{"compound": "HfSSe (Se-Hf-S upward) on HfSe2, AbC AcB stacked heterobilayer", "system": "atomic planes listed from the bottom, A/B/C for anions, layers strained to share one in-plane unit cell", "method": "r2SCAN+rVV10", "remark": "not checked against measurements", "vertical distance between the nearest atomic planes of adjacent layers [Å]": 3.197, "change in electrostatic potential from the bottom vacuum to the top vacuum [mV]": 128.4, "interlayer shear frequency ωS in the rigid-layer model [cm⁻¹]": 12.4, "ω_LBM (rigid layers) [cm⁻¹]": 27.3, "net electron gain of the top layer from the bottom layer [×10¹² cm⁻²]": -1.30}
{"compound": "a bilayer of ZrSSe (Se-Zr-S from the bottom) on PtSe2 in AbC AcB stacking", "system": "sites lettered from the bottom, anions in capitals, strained to a common lattice", "method": "LDA", "remark": "not checked against measurements; rough, as the gap is nearly or fully closed", "vertical distance between the nearest atomic planes of adjacent layers [Å]": 2.873, "change in electrostatic potential from the bottom vacuum to the top vacuum [mV]": 215.8, "interlayer shear frequency ωS in the rigid-layer model [cm⁻¹]": 14.9, "ω_LBM (rigid layers) [cm⁻¹]": 31.1}